B diffusing outward at the Ir(100) surface, 1.7 B atoms/nm², from its most stable site 2.15 to 4.3 Å deep to that up to 2.15 Å deep | BEEF-vdW on rescaled rev-vdW-DF2 geometries (remark: not checked against measurements; the real surface reconstructs, unlike this one; the saddle leads to a state with a displaced host atom; not the effective barrier, as the route passes a lower minimum that would trap the atom) | energy of the saddle point relative to the starting site, without zero-point energy 1.69 eV